Simulation summary

compound	system	method	remark	polar cation–anion offset (out of plane, cation plane no. 2) [angstrom]	polar cation–anion offset (out of plane, cation plane no. 3) [angstrom]	polar cation–anion offset (out of plane, cation plane no. 4) [angstrom]	polar cation–anion offset (out of plane, cation plane no. 5) [angstrom]	polar cation–anion offset (out of plane, cation plane no. 6) [angstrom]	polar cation–anion offset (out of plane, cation plane no. 7) [angstrom]
Mo/o-Hf$_{0.5}$Zr$_{0.5}$O$_2$/Mo stack in short circuit ((001)-oriented Pca2_1 film, (110)-oriented metal)	8 cation planes thick, ordered alloy, bcc Mo strained to fit the film, abrupt single-domain model, polarization counted from cubic fluorite, with 1/2 N added for each outermost cation at its top interface, polarized away from the top interface, planes counted from the interface that the polarization points away from	r2SCAN+rVV10	not checked against measurements	0.28	0.29	0.29	0.29	0.30	0.29